DFT results

Compound; System; Functional; Remark; Ni 2p3/2 relative binding energy (substrate line set to zero) [eV]
clean (010) face of orthorhombic NiSi (Pnma, shortest axis b); "surface Ni atom (bonded to H and 4 Si, and to Si of the adsorbate; 0.2 Å above the adsorbate-free surface's top heavy atom; one of 2 alike) beside intact adsorbed trisilylamine, adsorbed at a surface density of 0.89 × 10¹⁴ per cm²"; RPBE ΔSCF on r²SCAN+rVV10 geometries; "its lab check passed, but had no case like this; the thin slab distorts; the surface is metastable, as it has a lower form; partly dissociated, with a bond stretched by over 18%; at best metastable, as a reacted form is lower"; 0.01